Simulation summary

Task: estimate the r²SCAN+rVV10 result for a substrate-free HfO2 film 5 cation layers thick, cut parallel to the (100) plane of the non-polar Pbcn crystal (pristine surface, indexed using lattice parameters 4.9, 5.7 and 5.2 Å) (remark: not checked against measurements).
Answer: cation Bader charge averaged over cation layer 1 on both sides (layer 1 = outermost) 2.54 e, cation Bader charge averaged over cation layer 2 on both sides (layer 1 = outermost) 2.66 e and cation Bader charge averaged over cation layer 3 on both sides (layer 1 = outermost) 2.67 e

Q: What does rev-vdW-DF2 give for Ni4 cluster adsorbed on clean MgO(100) (not reacted with the substrate) (remark: the same calculation in r2SCAN+rVV10 missed its lab check)?
A: The energy of the heaped or upright form less the flat-lying form is -0.55 eV.

Q: What does r²SCAN + a Boltzmann size-effect model give for B19 WIr (Pmma) ((001) top surface, current along [010], single crystal with fully diffuse surfaces) (remark: not checked against measurements; its bulk resistivity comes from a calculation that missed its lab check)?
A: The 295 K resistivity of a 5 nm-thick film is 16.3 μΩ-cm, the 295 K resistivity of a 10 nm-thick film is 14.3 μΩ-cm and the 295 K resistivity of a 20 nm-thick film is 13.0 μΩ-cm.

Q: What does r²SCAN + Boltzmann transport with electron-phonon scattering give for Heusler YAg2In (remark: this method missed its lab check)?
A: The resistivity due to electron-phonon scattering at 295 K is 20.6 μΩ-cm and the carrier mean free path of the electrons at 295 K, as the ρλ product over the electron-phonon resistivity is 7.94 nm.

Task: estimate the ωB97X-D3(BJ) result for gaseous TiCp(OH)⁺ (doublet, cation of: (cyclopentadienyl)(hydroxo)titanium).
Answer: Ti Hirshfeld charge 0.80 e, q_Hirshfeld(Cp) 0.31 e, q_Hirshfeld(OH) -0.11 e, Hirshfeld ρs(Ti) 0.97, total Hirshfeld spin population of the C5H5 fragment 0.04 and spin population (Hirshfeld) of the hydroxido ligand -0.01

Q: What does HSE06 on r²SCAN geometries give for a Zn atom (bonded to 4 O at 1.95 to 2.12 Å) in a-InGaZnO4 (low density, 4.75 g/cc) (defect-free, melt-quenched sample 6) (remark: such values missed their lab check; a learned potential made the glass)?
A: The ⁶⁷Zn NQCC (C_Q) is 26.6 MHz.

Task: estimate the PBEsol (partly with r²SCAN force constants) + T-matrix and Boltzmann transport result for interstitial Mg in wurtzite AlN (P63mc) (charge +2, no free-carrier scattering, 1e20 defects/cm³, 300 K, relaxation-time approximation) (remark: the same calculation in r2SCAN missed its lab check on dopants that give free carriers; the defect's scattering is probably a little low).
Answer: 50% accumulation frequency of the lattice thermal conductivity 3.3 THz and Λph at 50% cumulative κph 580 nm

Q: What does r²SCAN on r²SCAN+rVV10 geometries give for a surface Ru atom (bonded to 9 Ru, and to O of the adsorbate; 1.2 Å below the adsorbate-free surface's top heavy atom) beside the adsorbed product of the step H2O → OH* + H* (H2O dissociates at a bond to H) on Ru(0001)-p(2×2)-O (θ = 1/4, hcp sites) (0.99 nm⁻² coverage) (remark: the product may have lower forms)?
A: The initial-state Bader charge of Ru (no core hole) is 0.19 e and the Ru Bader charge (core-hole state, incl. hole charge) is -0.11 e.

Q: What does r²SCAN+rVV10 give for a neutral Bi atom on Si's site in H-passivated Si(001)-2×1 (2.36 nm² surface cell) (remark: the dopant has lost some of that site's bonds)?
A: The Hirshfeld charge of the Bi atom (in the top atomic layer) is 0.15 e.

Q: What does r²SCAN on r²SCAN+rVV10 geometries give for a freestanding ZrO2 thin film with (111) surfaces and 3 cation layers derived from the cubic P-43m structure (unpassivated, symmetry enforced) (remark: not checked against measurements; keeps its phase only while its symmetry is held)?
A: The surface energy σ (mean of both faces) is 1.16 J/m^2, the energy measured from that of the bulk P21/c monoclinic structure is 657.5 meV per cation and the absolute value of the vacuum-level discontinuity across the film is 0.05 eV.

Q: What does a collision-limit estimate on PBE0-D3(BJ) with Lindemann falloff give for the gas-phase reaction CH3C(CH2)NH2 → CH3C(CH2)NH + H (remark: not checked against measurements)?
A: The common logarithm of an upper bound to k in s⁻¹ at 300 °C, N2 bath gas at 100 Pa is -16.5.

Q: What does PBEsol + transition-state theory with r²SCAN vibrations give for Ni vacancy in Ni2Si (Pnma) (remark: the same calculation in r2SCAN missed its lab check on diffusion in compounds)?
A: The log10 Dd ∥ c (defect diffusivity in cm²/s, T = 300 °C) is -11.7.

Q: What does harmonic transition-state theory on optB88-vdW//rev-vdW-DF2 give for the reaction Al(CH3)2ClI(a) → Al(CH3)2I(a) + Cl(a) on Al-terminated γ-TiAl(110) (remark: the same calculation in rev-vdW-DF2 missed its lab check on barriers; a lower path, on which other bonds change too, may exist; a reactant or product has no intact minimum; further bonds break past the saddle)?
A: The lg(k_fwd/s⁻¹) at 200 °C is 4.2, the lg(k_fwd/s⁻¹) at 300 °C is 5.8 and the lg(k_fwd/s⁻¹) at 400 °C is 6.9.

Q: What does r2SCAN give for an O atom (bonded to 1 In and 2 Zn; 3.28 Å from the defect) at an O vacancy holding one H (charge +1; as H on metal; the missing O was bonded to 1 In, 2 Ga and 1 Zn; nearest metals Ga at 1.8 Å, Zn at 1.9 Å, In at 2.6 Å, Ga at 2.9 Å and Ga at 3.3 Å) in a-InGaZnO (In:Ga:Zn = 1:3:6) (remark: not checked against measurements; a learned potential made the glass; includes a lasting rearrangement of the glass; without the cell's charged background, about 0.2 eV higher per unit of positive charge; with the core hole its sign may differ)?
A: The initial-state O 1s core-level shift (CLS) from the mean O binding energy in the defect-free film is -0.42 eV and the initial-state O 1s core-level binding energy shift relative to the same atom in the defect-free structure is 0.02 eV.

Q: What does LC-ωPBE-D3(BJ)/SMD//B3LYP-D4 with no outer waters give for the aqueous conversion of [Sr(H3SiO4)(H2O)6]⁺ (distorted dodecahedral, singlet, ligand bound by 1 O and 1 OH, protonated at O ×2 and coordinated O) to [Sr(H3SiO4)(H2O)7]⁺ (dodecahedral, singlet, ligand bound by 1 O, protonated at O ×3) (balanced by liquid water; ligand, in any protonation state: silicate) (remark: not checked against measurements)?
A: The standard ΔG at 25 °C is 8.8 kJ/mol.

Task: estimate the r²SCAN molecular dynamics result for one impact of a neutral 6.8 eV Xe atom on bare Pt(111) slab (target at 0 K, bombarded at 45° to the normal, line of incidence 1.31 and 1.61 Å from two Pt atoms in the top surface plane, depth zero at the highest host atom, negative on the vacuum side) (remark: one trajectory, not a mean).
Answer: projectile nearest-neighbour distance after 1.3 fs 4.45 angstrom, projectile nearest-neighbour distance after 24 fs 3.84 angstrom, projectile nearest-neighbour distance after 44.4 fs 3.33 angstrom, projectile nearest-neighbour distance after 64.8 fs 2.88 angstrom, projectile nearest-neighbour distance after 85.7 fs 2.53 angstrom and projectile nearest-neighbour distance after 108.4 fs 2.43 angstrom